{"formula": "Si diffusion along the Σ19 (116)[1-10] symmetric tilt grain boundary in bcc Mo", "xc": "RPBE", "remark": "the same calculation in r2SCAN missed its lab check", "vacancy-mediated migration barrier of substitutional Si on Mo sites along [1-10], as an Si–vacancy pair [eV]": 1.10, "silicon interstitial or interstitialcy migration barrier in the [1-10] direction [eV]": 1.07}